Simulation summary

Ti6BGaSi [P-6]; GGA-PBEsol; E_mix (ref. Ti6BSi2 and Ti6BGa2, both P-62m) 0.238 meV/atom